Relaxed structures from a DFT study of the reaction (O)2Zr(C5H5)(NMe2)* + H2O → (O)2Zr(C5H5)(OH)* + HNMe2 (co-reactant's ligand exchange; following O-H* + ZrCp(NMe2)3 → O-Zr(C5H5)(NMe2)2* + HNMe2 and then O-H* + O-Zr(C5H5)(NMe2)2* → (O)2Zr(C5H5)(NMe2)* + HNMe2; the grafted Zr is bonded to two O of the surface) on amorphous SiO2 with 4.1 OH per nm²

They can include metastable forms, forms that only their symmetry keeps from distorting, and reference structures, such as a clean host or a free molecule. Many lattices were held, and may come from another functional. Learned potentials proposed many of the starting structures, and made any amorphous part.

A slab (7 C, 23 H, 1 N, 61 O, 29 Si and 1 Zr atoms), relaxed in r2SCAN+rVV10 with the first 34 atoms held:
122
Lattice="12.0481 0 0 -0.1842 12.0409 0 0 0 27.5" pbc="T T F"
H 6.495 8.504 6
H 1.397 2.37 6.221
H 5.891 4.253 6.189
H 11.44 11.547 6.236
O 0.269 11.59 6.618
O 0.771 2.226 6.933
O 8.161 3.645 7.092
H 10.634 4.226 7.212
Si 6.606 3.958 7.436
Si 6.571 8.685 7.449
Si 0.771 0.764 7.654
O 7.192 10.182 7.744
H 2.94 4.14 7.884
Si 9.444 3.98 8.027
O 5.941 2.668 8.148
O 7.549 7.546 8.092
O 5.076 8.57 8.086
O 2.237 0.405 8.21
O 6.488 5.182 8.481
O 9.145 0.083 8.704
O 11.695 0.874 8.784
O 9.067 5.368 8.81
O 3.884 10.753 8.875
O 9.703 2.679 8.951
Si 7.654 6.183 8.968
Si 7.948 10.878 9
Si 3.326 0.06 9.346
Si 10.2 1.178 9.301
Si 4.285 9.267 9.312
O 8.806 9.659 9.647
O 2.968 8.441 9.835
O 6.863 11.426 10.101
O 5.329 9.28 10.562
O 2.308 11.819 10.685
Si 3.03 4.286 9.319
O 3.031 5.882 9.449
O 4.466 1.164 9.658
Si 5.362 2.512 9.662
O 4.394 3.75 9.994
O 1.826 3.54 10.109
O 7.321 6.41 10.535
Si 2.852 7.013 10.554
O 6.525 2.607 10.788
O 10.351 1.1 10.899
O 1.389 6.767 11.215
Si 9.155 9.501 11.241
O 11.74 3.289 11.481
Si 1.306 3.28 11.621
O 4.118 7.026 11.586
O 10.596 10.071 11.641
O 9.029 3.219 11.666
O 9.018 7.966 11.67
Si 7.071 11.516 11.715
Si 10.437 2.412 11.853
Si 4.981 8.384 11.911
O 7.971 0.875 12.044
Si 7.623 2.452 11.967
Si 7.698 7.071 11.956
Si 1.971 0.246 12.136
O 8.078 10.333 12.115
O 1.93 1.886 12.215
O 0.297 11.771 12.385
O 6.415 7.942 12.496
O 1.747 4.544 12.574
Si 1.148 6.068 12.661
O 5.802 11.428 12.729
O 4.016 9.229 12.894
Si 11.357 10.635 12.951
O 8.064 6.039 13.134
O 11.684 6.027 13.234
O 2.688 11.549 13.272
O 10.648 1.951 13.363
O 7.157 2.844 13.464
O 0.102 9.344 13.542
O 1.91 7.137 13.65
Si 3.325 10.223 13.971
O 10.418 11.399 14.053
Si 1.059 8.348 14.399
Si 5.863 11.437 14.387
H 3.984 6.725 14.484
Si 10.327 0.911 14.559
H 2.713 2.381 14.561
Si 8.365 6.502 14.683
O 8.392 8.106 14.818
H 7.641 8.716 14.754
O 6.176 0.904 14.935
O 8.732 1.051 14.875
Si 7.386 1.991 14.85
Si 11.425 6.049 14.876
O 2.263 9.359 14.88
O 7.066 10.483 14.924
O 4.498 10.764 14.938
H 7.954 10.865 14.904
O 9.836 6.018 15.138
O 4.681 6.785 15.153
O 0.087 7.477 15.385
O 0.022 4.745 15.535
H 6.354 5.996 15.477
C 2.569 2.423 15.633
O 7.282 5.736 15.638
H 4.466 7.577 15.657
O 11.242 1.386 15.775
H 7.306 3.968 15.926
H 1.979 0.333 16.148
O 7.383 3.005 16.088
H 3.001 4.56 16.101
C 2.731 3.571 16.446
C 2.196 1.342 16.47
Zr 0.27 2.968 16.491
H 9.937 3.576 16.813
C 2.099 1.828 17.792
C 2.432 3.21 17.776
C 10.081 3.596 17.907
H 9.787 4.605 18.227
H 9.368 2.864 18.309
N 11.455 3.285 18.277
H 2.446 3.873 18.63
H 1.811 1.25 18.66
C 11.666 3.291 19.7
H 0.65 3.03 19.937
H 11.455 4.28 20.132
H 11.007 2.567 20.203

A slab (7 C, 23 H, 1 N, 61 O, 29 Si and 1 Zr atoms), relaxed in r2SCAN+rVV10 with the first 34 atoms held:
122
Lattice="12.0481 0 0 -0.1842 12.0409 0 0 0 27.5" pbc="T T F"
H 6.495 8.504 6
H 1.397 2.37 6.221
H 5.891 4.253 6.189
H 11.44 11.547 6.236
O 0.269 11.59 6.618
O 0.771 2.226 6.933
O 8.161 3.645 7.092
H 10.634 4.226 7.212
Si 6.606 3.958 7.436
Si 6.571 8.685 7.449
Si 0.771 0.764 7.654
O 7.192 10.182 7.744
H 2.94 4.14 7.884
Si 9.444 3.98 8.027
O 5.941 2.668 8.148
O 7.549 7.546 8.092
O 5.076 8.57 8.086
O 2.237 0.405 8.21
O 6.488 5.182 8.481
O 9.145 0.083 8.704
O 11.695 0.874 8.784
O 9.067 5.368 8.81
O 3.884 10.753 8.875
O 9.703 2.679 8.951
Si 7.654 6.183 8.968
Si 7.948 10.878 9
Si 3.326 0.06 9.346
Si 10.2 1.178 9.301
Si 4.285 9.267 9.312
O 8.806 9.659 9.647
O 2.968 8.441 9.835
O 6.863 11.426 10.101
O 5.329 9.28 10.562
O 2.308 11.819 10.685
Si 3.042 4.286 9.316
O 3.068 5.883 9.435
O 4.471 1.159 9.657
Si 5.368 2.505 9.664
O 4.401 3.743 9.998
O 1.83 3.547 10.099
O 7.324 6.397 10.54
Si 2.861 7.007 10.542
O 6.536 2.59 10.788
O 10.349 1.102 10.898
O 1.388 6.741 11.174
Si 9.144 9.496 11.241
O 11.74 3.297 11.464
Si 1.306 3.286 11.609
O 4.113 7.034 11.585
O 10.576 10.078 11.642
O 9.03 3.212 11.694
O 9.012 7.961 11.667
Si 7.065 11.519 11.715
Si 10.446 2.412 11.857
Si 4.973 8.387 11.919
Si 7.623 2.44 11.979
Si 7.692 7.069 11.958
Si 1.956 0.249 12.127
O 7.983 0.864 12.053
O 8.05 10.312 12.124
O 1.92 1.888 12.204
O 0.281 11.772 12.362
O 6.411 7.934 12.498
O 1.76 4.543 12.561
Si 1.161 6.067 12.633
O 5.796 11.44 12.727
O 4.033 9.252 12.908
Si 11.344 10.647 12.947
O 11.698 5.995 13.215
O 8.085 6.058 13.153
O 2.661 11.549 13.264
O 10.694 1.945 13.358
O 7.129 2.826 13.468
O 1.888 7.17 13.598
O 0.068 9.35 13.552
Si 3.309 10.235 13.974
O 10.409 11.404 14.051
H 7.558 9.926 14.277
Si 1.053 8.352 14.376
Si 5.852 11.422 14.384
H 2.759 2.25 14.526
Si 10.344 0.918 14.563
Si 8.457 6.48 14.683
O 8.496 8.121 14.702
O 8.776 1.147 14.904
Si 7.388 1.997 14.868
Si 11.489 6.004 14.858
O 2.242 9.371 14.874
O 6.996 10.398 14.908
O 4.446 10.833 14.95
O 6.223 0.863 14.974
O 9.901 5.937 15.144
O 0.09 7.462 15.367
H 8.999 8.524 15.417
O 0.115 4.715 15.511
C 2.633 2.336 15.597
H 6.12 8.766 15.585
O 7.368 5.859 15.713
O 11.303 1.363 15.761
O 5.649 7.953 15.843
H 7.225 3.986 15.935
H 6.605 6.462 15.861
H 3.057 4.491 15.959
O 7.321 3.029 16.094
H 2.046 0.272 16.207
H 4.797 8.246 16.18
C 2.806 3.518 16.357
C 2.27 1.293 16.484
Zr 0.347 2.93 16.463
H 10.009 3.522 16.799
C 2.528 3.214 17.706
C 2.194 1.834 17.785
C 10.16 3.54 17.892
H 9.844 4.542 18.219
H 9.465 2.792 18.296
N 11.543 3.26 18.254
H 2.553 3.912 18.531
H 1.922 1.294 18.682
C 11.764 3.288 19.675
H 0.758 3.066 19.907
H 11.521 4.275 20.098
H 11.134 2.548 20.192

A slab (7 C, 23 H, 1 N, 61 O, 29 Si and 1 Zr atoms), relaxed in r2SCAN+rVV10 with the first 34 atoms held:
122
Lattice="12.0481 0 0 -0.1842 12.0409 0 0 0 27.5" pbc="T T F"
H 6.495 8.504 6
H 1.397 2.37 6.221
H 5.891 4.253 6.189
H 11.44 11.547 6.236
O 0.269 11.59 6.618
O 0.771 2.226 6.933
O 8.161 3.645 7.092
H 10.634 4.226 7.212
Si 6.606 3.958 7.436
Si 6.571 8.685 7.449
Si 0.771 0.764 7.654
O 7.192 10.182 7.744
H 2.94 4.14 7.884
Si 9.444 3.98 8.027
O 5.941 2.668 8.148
O 7.549 7.546 8.092
O 5.076 8.57 8.086
O 2.237 0.405 8.21
O 6.488 5.182 8.481
O 9.145 0.083 8.704
O 11.695 0.874 8.784
O 9.067 5.368 8.81
O 3.884 10.753 8.875
O 9.703 2.679 8.951
Si 7.654 6.183 8.968
Si 7.948 10.878 9
Si 3.326 0.06 9.346
Si 10.2 1.178 9.301
Si 4.285 9.267 9.312
O 8.806 9.659 9.647
O 2.968 8.441 9.835
O 6.863 11.426 10.101
O 5.329 9.28 10.562
O 2.308 11.819 10.685
Si 3.023 4.293 9.317
O 3.023 5.89 9.429
O 4.466 1.167 9.659
Si 5.359 2.517 9.665
O 4.388 3.756 9.989
O 1.819 3.561 10.118
O 7.341 6.412 10.544
Si 2.843 7.009 10.548
O 6.511 2.623 10.808
O 10.341 1.095 10.9
O 1.382 6.752 11.209
Si 9.164 9.505 11.241
O 11.729 3.284 11.481
Si 1.295 3.292 11.627
O 4.118 7.015 11.565
O 10.611 10.07 11.628
O 9.022 3.218 11.676
O 9.002 7.983 11.725
Si 7.073 11.514 11.71
Si 10.428 2.406 11.856
Si 4.954 8.383 11.902
O 7.951 0.879 12.046
Si 7.613 2.457 11.984
Si 7.671 7.086 11.972
Si 1.993 0.257 12.141
O 8.102 10.353 12.113
O 1.932 1.898 12.211
O 0.323 11.768 12.388
O 6.392 7.965 12.488
O 1.709 4.55 12.598
Si 1.142 6.089 12.676
O 5.799 11.394 12.709
O 3.976 9.235 12.861
Si 11.386 10.626 12.938
O 7.994 6.088 13.196
O 11.678 6.067 13.264
O 2.725 11.58 13.281
O 10.643 1.938 13.364
O 7.186 2.831 13.501
O 0.107 9.325 13.523
O 1.914 7.166 13.632
Si 3.336 10.227 13.965
O 10.46 11.38 14.058
Si 1.096 8.368 14.396
Si 5.882 11.401 14.361
H 2.535 2.631 14.456
Si 10.339 0.887 14.555
O 8.733 0.958 14.84
Si 8.206 6.489 14.77
H 7.537 8.782 14.838
O 6.17 0.865 14.912
Si 7.4 1.926 14.859
Si 11.349 6.19 14.886
O 2.257 9.411 14.881
O 7.156 10.515 14.87
O 4.541 10.707 14.928
H 7.975 11.031 14.913
O 9.783 6.502 15.075
O 7.492 7.876 15.194
O 0.148 7.521 15.422
C 2.435 2.68 15.532
O 11.739 4.818 15.61
O 7.46 5.409 15.735
O 11.208 1.402 15.789
H 2.706 4.853 15.944
H 5.75 7.493 15.869
H 7.454 3.831 16.006
H 6.562 5.717 16.008
H 2.052 0.557 16.097
O 7.431 2.853 16.154
O 5.157 6.771 16.152
C 2.536 3.852 16.32
C 2.196 1.586 16.398
Zr 0.142 3.051 16.503
H 9.788 3.429 16.982
H 4.815 7.039 17.01
C 2.121 2.082 17.717
C 2.333 3.488 17.668
C 9.994 3.426 18.067
N 11.41 3.247 18.348
H 9.616 4.386 18.447
H 9.382 2.609 18.473
H 2.324 4.162 18.513
H 1.925 1.497 18.604
C 11.698 3.241 19.757
H 0.718 3.1 19.932
H 11.395 4.186 20.231
H 11.159 2.431 20.271

A slab (7 C, 21 H, 1 N, 60 O, 29 Si and 1 Zr atoms), relaxed in r2SCAN+rVV10 with the first 34 atoms held:
119
Lattice="12.0481 0 0 -0.1842 12.0409 0 0 0 27.5" pbc="T T F"
H 6.495 8.504 6
H 1.397 2.37 6.221
H 5.891 4.253 6.189
H 11.44 11.547 6.236
O 0.269 11.59 6.618
O 0.771 2.226 6.933
O 8.161 3.645 7.092
H 10.634 4.226 7.212
Si 6.606 3.958 7.436
Si 6.571 8.685 7.449
Si 0.771 0.764 7.654
O 7.192 10.182 7.744
H 2.94 4.14 7.884
Si 9.444 3.98 8.027
O 5.941 2.668 8.148
O 7.549 7.546 8.092
O 5.076 8.57 8.086
O 2.237 0.405 8.21
O 6.488 5.182 8.481
O 9.145 0.083 8.704
O 11.695 0.874 8.784
O 9.067 5.368 8.81
O 3.884 10.753 8.875
O 9.703 2.679 8.951
Si 7.654 6.183 8.968
Si 7.948 10.878 9
Si 3.326 0.06 9.346
Si 10.2 1.178 9.301
Si 4.285 9.267 9.312
O 8.806 9.659 9.647
O 2.968 8.441 9.835
O 6.863 11.426 10.101
O 5.329 9.28 10.562
O 2.308 11.819 10.685
Si 3.024 4.293 9.317
O 3.026 5.89 9.43
O 4.466 1.167 9.659
Si 5.359 2.517 9.666
O 4.388 3.755 9.99
O 1.817 3.563 10.117
O 7.34 6.407 10.546
Si 2.845 7.01 10.548
O 6.51 2.622 10.811
O 10.34 1.094 10.9
O 1.382 6.755 11.207
Si 9.164 9.499 11.241
O 11.724 3.286 11.476
Si 1.289 3.293 11.624
O 4.118 7.017 11.567
O 10.613 10.059 11.628
O 9.02 3.216 11.68
O 8.998 7.976 11.724
Si 7.075 11.51 11.71
Si 10.427 2.404 11.856
Si 4.952 8.387 11.902
O 7.951 0.876 12.046
Si 7.612 2.454 11.987
Si 7.664 7.085 11.974
Si 1.99 0.256 12.14
O 8.107 10.353 12.113
O 1.924 1.898 12.208
O 0.321 11.761 12.382
O 6.391 7.972 12.484
O 1.703 4.551 12.596
Si 1.141 6.093 12.673
O 5.803 11.386 12.711
O 3.971 9.239 12.857
Si 11.388 10.617 12.936
O 7.97 6.091 13.209
O 11.678 6.081 13.257
O 2.721 11.584 13.282
O 10.651 1.934 13.362
O 7.186 2.825 13.506
O 0.112 9.317 13.521
O 1.923 7.161 13.632
Si 3.335 10.231 13.964
O 10.464 11.374 14.057
H 2.486 2.724 14.417
Si 1.104 8.366 14.396
Si 5.885 11.386 14.363
Si 10.347 0.881 14.553
O 8.741 0.954 14.837
Si 8.196 6.538 14.77
O 6.176 0.85 14.912
Si 7.403 1.91 14.858
Si 11.325 6.221 14.873
H 7.401 8.77 14.938
O 2.26 9.41 14.879
O 7.147 10.486 14.874
O 4.536 10.712 14.927
H 7.988 10.966 14.883
O 9.779 6.627 15.027
O 7.407 7.844 15.244
O 0.168 7.515 15.426
C 2.401 2.796 15.492
O 11.636 4.832 15.601
O 11.216 1.4 15.786
H 2.554 4.991 15.85
O 7.548 5.395 15.761
H 7.48 3.805 16.002
H 2.139 0.671 16.117
O 7.418 2.834 16.158
C 2.454 3.991 16.251
H 6.811 5.759 16.263
C 2.23 1.714 16.39
Zr 0.109 3.08 16.487
H 9.751 3.376 16.998
C 2.293 3.653 17.611
C 2.152 2.241 17.697
C 9.976 3.418 18.077
N 11.4 3.281 18.339
H 2.263 4.349 18.438
H 9.584 4.384 18.429
H 9.391 2.605 18.526
H 2 1.668 18.601
C 11.716 3.345 19.741
H 0.741 3.235 19.9
H 11.402 4.305 20.177
H 11.205 2.548 20.302
